Calculated properties

| Compound | Space group | System | Method | Remark | Isotropic ¹¹⁹Sn hyperfine coupling constant A_iso [MHz] | Axial component b of the tin-119 hyperfine tensor (A∥ = A_iso + 2b) [MHz] |
|---|---|---|---|---|---|---|
| rutile SnO2 | P42/mnm | interstitial O, charge +1, spin 1/2, about C1 symmetry, nucleus: Sn with 6 O at 1.96 to 2.10 Å, 2.09 Å from the atom with the most spin | PBEsol on HSE06 geometries | the isotropic part lacks core polarization | 12.2 | -3.10 |